Computed values

* C3GeSi3Sn in Pm, #6: r²SCAN+SOC DOS within ~0.4 eV of EF 0.068 states/eV per atom
* monazite lanthanum chromate(V): HSE06 (remark: doubtful) calculated largest energy gap near the Fermi level 2.293 eV
* Sr4MoWO8 in Cmmm: TM magnetic moment per atom 0.12 μ_B/atom
* Co2SiZn (1 1 0) in P4/mmm, #123, 7.6 Å thick film: HSE06 work function Φ 4.64 eV